Computed values

When Sc₂WB₆ in R3̄m, #166 is calculated with r²SCAN, the atomic volume is 9 Å3/atom.
We ran r²SCAN on a (101̄1) slab of SrInGaAs₂ in P6₃mc, #186 (remark: may be polar) and found that its surface formation energy is 0.7 J/m2.
When Ag2MgSiTe4 in I-42m (temperature: 600, bands: hse06, carriers: electrons, doping: 19) is calculated with r2SCAN's bands fitted to HSE06's (with spin-orbit coupling), the band-gap energy of the bands employed, from HSE06 with spin-orbit coupling (SOC) is 1.22 eV.
We ran r²SCAN on GdScO3 in Pnma and found that its ΔH_f is -3.8 eV per atom.